Computed values

Task: estimate the TM result for a neutral Pd vacancy (next to 3 Tl and 6 Y) in trigonal YPdTl (space group P31m, trigonal) (27-site supercell, all Δμ = 0 relative to the elemental phases) (remark: doubtful: it includes the strain energy of another functional's geometry).
Answer: formation energy 1.9 eV

Q: What does optB88-vdW give for a neutral W vacancy (site 2 of 2) in trigonal ordered TaWS1.5Se2.5 (space group P3m1, trigonal) (48-site supercell, all Δμ = 0 relative to the elemental phases) (remark: doubtful: it includes the strain energy of another functional's geometry)?
A: The formation energy is 4.8 eV.